DFT results

According to ωB97M-V/SMD//B3LYP-D4 with no outer waters, aqueous [ReO2F3(H2O)] (distorted octahedral, singlet) has a HOMO energy of -12.415 eV, a LUMO energy (may be a diffuse state) of -1.734 eV, a continuum solvation energy of -63.1 kJ/mol and a dipole moment of 5.80 D.